{"formula": "a-InGaZnO4 (cooling rate 3 K/ps)", "case": "O atom (bonded to 1 In, 1 Ga and 2 Zn at 1.89 to 2.08 Å), defect-free quenched configuration #5", "xc": "LAK on r2SCAN geometries", "remark": "such values missed their lab check; a learned potential made the glass", "¹⁷O NMR quadrupolar coupling parameter C_Q [MHz]": 3.38}